Relaxed structures from a DFT study of an ordered monolayer of the phosphonic acid C12H11O3P (R-PO(OH)2 → RPO3H* + ½ H2, R = biphenyl-4-yl) on bare Ta(110)

They can include metastable forms, forms that only their symmetry keeps from distorting, and reference structures, such as a clean host or a free molecule. Many lattices were held, and may come from another functional. Learned potentials proposed many of the starting structures, and made any amorphous part.

A slab (24 C, 20 H, 6 O, 2 P and 28 Ta atoms), relaxed in rev-vdW-DF2 with the first 14 atoms held:
80
Lattice="8.5572 8.0679 0 -3.8032 2.6893 0 0 0 36" pbc="T T F"
Ta -1.902 1.345 1
Ta 0.951 1.345 1
Ta 0 4.034 1
Ta 2.852 4.034 1
Ta 1.902 6.723 1
Ta 4.754 6.723 1
Ta 3.803 9.412 1
Ta 0 0 3.329
Ta -0.951 2.689 3.329
Ta 1.902 2.689 3.329
Ta 0.951 5.379 3.329
Ta 3.803 5.379 3.329
Ta 2.852 8.068 3.329
Ta 5.705 8.068 3.329
Ta 0.941 1.339 5.632
Ta -0.004 4.028 5.607
Ta 3.82 9.451 5.596
Ta -1.904 1.374 5.66
Ta 2.862 4.043 5.662
Ta 1.897 6.699 5.697
Ta 4.746 6.711 5.677
Ta 1.929 2.632 7.813
Ta 2.902 8.167 7.787
Ta -0.022 0.02 8.015
Ta -0.93 2.739 7.969
Ta 0.923 5.265 7.954
Ta 3.779 5.351 8.034
Ta 5.646 8.167 8.041
O 5.384 5.327 9.642
O 2.29 5.566 9.766
O 5.835 8.213 10.199
O -0.156 0.192 10.258
O -1.411 2.356 10.541
H -2.347 2.751 10.539
P 2.112 6.88 10.567
H 4.229 7.637 10.681
P 7.1 8.838 10.823
O 3.447 7.375 11.256
H 0.76 4.472 11.604
C 1.035 6.596 11.953
C 0.525 5.322 12.25
H 4.92 5.982 12.566
C 6.969 8.642 12.591
H 3.636 9.212 12.556
C 4.537 4.989 12.794
H -2.12 2.638 12.979
C 7.1 7.365 13.162
C -2.007 1.638 13.405
C -0.268 5.15 13.383
H -0.61 4.145 13.642
C 3.72 4.811 13.903
C 3.207 3.542 14.225
H 1.15 1.782 14.543
H 3.45 5.68 14.51
C 6.78 7.156 14.499
C 6.225 9.485 14.738
H 3.109 8.842 14.912
H -2.694 2.259 15.329
C 6.302 8.202 15.314
C 1.339 2.382 15.438
C 2.348 3.36 15.414
H 5.651 5.815 16.49
H -0.232 1.431 16.566
C 0.545 2.198 16.569
C 2.513 4.167 16.555
H 3.298 4.926 16.572
C 5.877 7.965 16.712
C 5.573 6.667 17.17
H -2.579 1.984 17.322
C 5.74 9.03 17.627
C 0.723 3.004 17.696
C 1.706 3.996 17.679
C 5.155 6.445 18.481
H 0.09 2.865 18.576
H 1.854 4.639 18.552
H 4.928 5.426 18.807
C 5.317 8.807 18.935
C 5.024 7.513 19.372
H 5.216 9.653 19.619
H 4.695 7.339 20.399

A slab (24 C, 20 H, 6 O, 2 P and 28 Ta atoms), relaxed in rev-vdW-DF2 with the first 14 atoms held:
80
Lattice="-9.5081 2.6893 0 -0.9508 -5.3786 0 0 0 36" pbc="T T F"
Ta -2.852 -4.034 1
Ta -9.508 -1.345 1
Ta -6.656 -1.345 1
Ta -3.803 -1.345 1
Ta -0.951 -1.345 1
Ta -7.606 1.345 1
Ta -4.754 1.345 1
Ta -7.606 -2.689 3.329
Ta -4.754 -2.689 3.329
Ta -1.902 -2.689 3.329
Ta -8.557 0 3.329
Ta -5.705 0 3.329
Ta -2.852 0 3.329
Ta 0 0 3.329
Ta -2.843 -4.025 5.633
Ta -3.822 -1.356 5.636
Ta -6.656 -1.326 5.631
Ta -0.948 -1.341 5.642
Ta -7.607 1.334 5.634
Ta -5.714 -4.021 5.695
Ta -9.492 -1.349 5.694
Ta -7.584 -2.693 7.73
Ta -1.897 -2.655 7.82
Ta -2.864 -0.024 7.758
Ta -5.694 -0.028 8.107
Ta -0.03 -0.028 8.126
Ta -8.548 0.051 8.089
Ta -4.705 -2.674 8.206
O -0.905 -4.868 10.135
O -4.839 -3.15 10.246
H -3.154 -0.768 10.225
O -8.626 -0.32 10.157
O -5.623 0.316 10.171
P -9.301 -1.463 10.932
P -4.403 0.927 10.898
H -7.299 1.993 10.857
O -3.25 -0.158 11.038
O -8.243 -2.559 11.4
H -1.042 -1.625 11.396
C -1.051 -2.179 12.34
C -9.955 -0.755 12.427
H -6.352 -0.364 12.545
C -4.924 1.267 12.568
H -4.578 -2.405 12.887
C -5.958 0.486 13.109
C -5.379 -3.025 13.301
H -2.141 -0.645 13.327
C -1.666 -1.618 13.454
H -9.479 -2.412 13.74
C -9.956 -1.432 13.654
C -6.516 0.816 14.339
C -5.949 -2.698 14.529
C -1.687 -2.284 14.696
H -7.321 0.187 14.728
C -1.05 -3.541 14.769
H -2.897 0.195 14.914
C -7.027 -3.436 15.062
H -5.57 -1.818 15.052
H -1.014 -4.094 15.709
C -2.942 -0.402 15.828
C -2.363 -1.687 15.879
H -8.538 1.155 15.992
C -7.708 -3.013 16.311
C -8.034 1.871 16.646
H -4.969 -4.232 16.864
C -3.583 0.148 16.938
H -6.126 -1.674 16.978
C -2.461 -2.392 17.096
H -2.039 -3.393 17.189
C -7.123 -2.071 17.181
C -8.7 2.305 17.792
H -0.184 -0.785 18.017
C -3.669 -0.568 18.135
C -3.103 -1.843 18.205
C -7.794 -1.629 18.321
C -9.062 -2.126 18.633
H -7.32 -0.887 18.969
H -4.174 -0.135 19.001
H -3.167 -2.423 19.129
H -9.586 -1.777 19.526
